the reaction HCHO* → CH2* + O* on Si-terminated NiSi2(111) / harmonic transition-state theory on optB88-vdW//rev-vdW-DF2 (remark: the same calculation in rev-vdW-DF2 missed its lab check on barriers) / log10 of the forward rate constant in s⁻¹ (200 °C): 3.6 / log10 of the forward rate constant in s⁻¹ (300 °C): 5.3 / log10 of the forward rate constant in s⁻¹ (400 °C): 6.6 / log10 of the backward rate constant in s⁻¹ (300 °C, per site at unit coverages): 5.0 / log10 of the reaction probability per collision from the gas (300 °C): -0.1
the reaction NH* → H* + N* on Rh(111) precovered with 7.9 NH per nm², 1.01 nm² cell / harmonic transition-state theory on rev-vdW-DF2 (remark: this method missed its lab check on clean surfaces' barriers; the layer rearranges into a higher form than its reference, and a lower one may exist) / log10 of the forward rate constant in s⁻¹ (200 °C): 2.8 / log10 of the forward rate constant in s⁻¹ (300 °C): 4.7 / log10 of the forward rate constant in s⁻¹ (400 °C): 6.0 / log10 of the backward rate constant in s⁻¹ (300 °C, per site at unit coverages): 6.0
reaction Ni(iPr-dad)2* → Ni(CH3CH(CH3)NCHCHNC(CH3)CH3)(iPr-dad)* + H* on Ni/Si-terminated NiSi(111) precovered with 13.0 Si per nm², 1.54 nm² cell, iPr-dad: 1,4-diisopropyl-1,4-diazabutadiene / harmonic transition-state theory on optB88-vdW//rev-vdW-DF2 (remark: the same calculation in rev-vdW-DF2 missed its lab check on clean surfaces' barriers; the search may have missed a lower arrangement of the layer) / log10 of the forward rate constant in s⁻¹ (200 °C): 6.8 / log10 of the forward rate constant in s⁻¹ (300 °C): 7.7 / log10 of the forward rate constant in s⁻¹ (400 °C): 8.3 / log10 of the reaction probability per collision from the gas (300 °C): 0.0
reaction Ru(Me-amd)2(CO)2* → Ru(CH3NC(CH3)NCH2)(Me-amd)(CO)2* + H* on Ru(10-11), Me-amd: N,N'-dimethylacetamidinate / harmonic transition-state theory on rev-vdW-DF2 (remark: this method missed its lab check on barriers) / log10 of the forward rate constant in s⁻¹ (200 °C): 9.3 / log10 of the forward rate constant in s⁻¹ (300 °C): 9.7 / log10 of the forward rate constant in s⁻¹ (400 °C): 10.1 / log10 of the backward rate constant in s⁻¹ (300 °C, per site at unit coverages): 4.2 / log10 of the reaction probability per collision from the gas (300 °C): 0.0
the reaction SiBrCH3* → SiCH3* + Br* on Si-terminated tetragonal MoSi2(112) / harmonic transition-state theory on optB88-vdW//rev-vdW-DF2 (remark: the same calculation in rev-vdW-DF2 missed its lab check on barriers) / log10 of the forward rate constant in s⁻¹ (200 °C): 10.1 / log10 of the forward rate constant in s⁻¹ (300 °C): 10.5 / log10 of the forward rate constant in s⁻¹ (400 °C): 10.7
the reaction BI3* → BI2* + I* on Mo(110) precovered with 23.2 B per nm², 1.12 nm² cell / harmonic transition-state theory on rev-vdW-DF2 (remark: this method missed its lab check on clean surfaces' barriers; an adsorbed state may be short-lived) / log10 of the forward rate constant in s⁻¹ (200 °C): 11.7 / log10 of the forward rate constant in s⁻¹ (300 °C): 11.8 / log10 of the forward rate constant in s⁻¹ (400 °C): 11.9
*CH3CH → *CH3C + *H over Ir(211) / harmonic transition-state theory on optB88-vdW//rev-vdW-DF2 (remark: the same calculation in rev-vdW-DF2 missed its lab check on barriers) / log10 of the forward rate constant in s⁻¹ (200 °C): 9.7 / log10 of the forward rate constant in s⁻¹ (300 °C): 10.4 / log10 of the forward rate constant in s⁻¹ (400 °C): 10.8 / log10 of the backward rate constant in s⁻¹ (300 °C, per site at unit coverages): 5.6
N(CH3)2* ⟶ CH3NCH2* + H* at the Si-terminated (011) facet of PtSi (lattice constants b < a < c) / harmonic transition-state theory on RPBE//rev-vdW-DF2 / log10 of the forward rate constant in s⁻¹ (200 °C): 4.2 / log10 of the forward rate constant in s⁻¹ (300 °C): 5.5 / log10 of the forward rate constant in s⁻¹ (400 °C): 6.5 / log10 of the backward rate constant in s⁻¹ (300 °C, per site at unit coverages): 5.6
reaction NbCp(CO)2* → Nb(CO)2* + (Cp)* on Si-terminated NbSi2(10-12) / harmonic transition-state theory on optB88-vdW//rev-vdW-DF2 (remark: the same calculation in rev-vdW-DF2 missed its lab check on barriers; a much lower path may exist; DFT didn't follow the whole path) / log10 of the forward rate constant in s⁻¹ (200 °C): -8.0 / log10 of the forward rate constant in s⁻¹ (300 °C): -3.9 / log10 of the forward rate constant in s⁻¹ (400 °C): -1.1 / log10 of the backward rate constant in s⁻¹ (300 °C, per site at unit coverages): 3.0
Ru(PF3)4* → Ru(PF3)3* + PF3* step on ruthenium/silicon-terminated CsCl-type RuSi(110) / harmonic transition-state theory on rev-vdW-DF2 (remark: this method missed its lab check on barriers; the saddle has no imaginary mode on a rigid slab) / log10 of the forward rate constant in s⁻¹ (200 °C): 12.3 / log10 of the forward rate constant in s⁻¹ (300 °C): 12.3 / log10 of the forward rate constant in s⁻¹ (400 °C): 12.3 / log10 of the backward rate constant in s⁻¹ (300 °C, per site at unit coverages): -2.5
reaction Ni(CH2CHCH2)(Cp)* → Ni(CH2CHCH)(Cp)* + H* on Al/Ni-terminated NiAl(110) precovered with 2.1 CH2CHCH2 per nm², 0.94 nm² cell / harmonic transition-state theory on optB88-vdW//rev-vdW-DF2 (remark: the same calculation in rev-vdW-DF2 missed its lab check on clean surfaces' barriers; may be too fast, as any rise to the separated fragments isn't counted) / log10 of the forward rate constant in s⁻¹ (200 °C): -1.1 / log10 of the forward rate constant in s⁻¹ (300 °C): 1.3 / log10 of the forward rate constant in s⁻¹ (400 °C): 3.1 / log10 of the reaction probability per collision from the gas (300 °C, if the layer doesn't block it): -8.5
elementary step Me-amd_ads + NH3_ads → HMe-amd_ads + NH2_ads on the (111) facet of Cu, HMe-amd: N,N'-dimethylacetamidine, Me-amd: N,N'-dimethylacetamidinate / harmonic transition-state theory on rev-vdW-DF2 (remark: this method missed its lab check on barriers) / log10 of the forward rate constant in s⁻¹ (200 °C, per site at unit coverages): 3.7 / log10 of the forward rate constant in s⁻¹ (300 °C, per site at unit coverages): 5.0 / log10 of the forward rate constant in s⁻¹ (400 °C, per site at unit coverages): 5.9 / log10 of the backward rate constant in s⁻¹ (300 °C, per site at unit coverages): 10.3
Ti(CH3)Cl* → TiCl* + CH3* on Si-terminated C54-TiSi2(111) / harmonic transition-state theory on rev-vdW-DF2 (remark: this method missed its lab check on barriers) / log10 of the forward rate constant in s⁻¹ (200 °C): 11.9 / log10 of the forward rate constant in s⁻¹ (300 °C): 12.1 / log10 of the forward rate constant in s⁻¹ (400 °C): 12.2 / log10 of the backward rate constant in s⁻¹ (300 °C, per site at unit coverages): 8.5
the reaction Ir(Me-amd)(CO)2* + H* → Ir(CO)2* + HMe-amd* on Si-terminated IrSi(011) (axes b < a < c), HMe-amd: N,N'-dimethylacetamidine, Me-amd: N,N'-dimethylacetamidinate / harmonic transition-state theory on r²SCAN+rVV10//rev-vdW-DF2 (remark: the same calculation in rev-vdW-DF2 missed its lab check on barriers) / log10 of the forward rate constant in s⁻¹ (200 °C, per site at unit coverages): 7.4 / log10 of the forward rate constant in s⁻¹ (300 °C, per site at unit coverages): 8.3 / log10 of the forward rate constant in s⁻¹ (400 °C, per site at unit coverages): 9.0 / log10 of the backward rate constant in s⁻¹ (300 °C, per site at unit coverages): 2.4
reaction Ti(N(CH3)2)2(Cp)* → Ti(N(CH3)2)(Cp)* + N(CH3)2* on Al-terminated γ-TiAl(110) / harmonic transition-state theory on optB88-vdW//rev-vdW-DF2 (remark: the same calculation in rev-vdW-DF2 missed its lab check on barriers; the program warned about an electronic state) / log10 of the forward rate constant in s⁻¹ (200 °C): 7.3 / log10 of the forward rate constant in s⁻¹ (300 °C): 8.4 / log10 of the forward rate constant in s⁻¹ (400 °C): 9.1 / log10 of the backward rate constant in s⁻¹ (300 °C, per site at unit coverages): 4.9
breakdown of Co(CO)2 already adsorbed on Co/Si-terminated CoSi2(110) into Co(CO)* and CO* / harmonic transition-state theory on rev-vdW-DF2 (remark: this method missed its lab check on barriers; no saddle was found on the path) / log10 of the forward rate constant in s⁻¹ (200 °C): 12.2 / log10 of the forward rate constant in s⁻¹ (300 °C): 12.5 / log10 of the forward rate constant in s⁻¹ (400 °C): 12.7 / log10 of the backward rate constant in s⁻¹ (300 °C, per site at unit coverages): 0.4